{"formula": "HgZnSTe", "sg": "P3m1", "case": "+1.5% biaxial strain in the (0001) plane, other dimensions held", "xc": "PET-OMat-S (machine-learned potential)", "energy relative to the unstrained cell [meV/atom]": 4.060, "mean in-plane stress, positive in tension [GPa]": 1.470}